{"formula": "hydroxylated monoclinic HfO2(-111), with 2.3 terminal OH and 2.3 bridging OH per nm²", "case": "surface O atom (bonded to 3 Hf, and to Si of the adsorbate; 1.3 Å below the adsorbate-free surface's top heavy atom) beside reacted SiCl2 (split into ClSi (on Hf and O) and Cl (on Hf)), coverage 0.76 per nm²", "xc": "r2SCAN+rVV10", "remark": "other products may be lower", "smallest bonded O–Hf distance [Å]": 2.29, "d_max(O–Hf) [Å]": 2.30, "r(O_surf–Si_ads) [Å]": 1.72}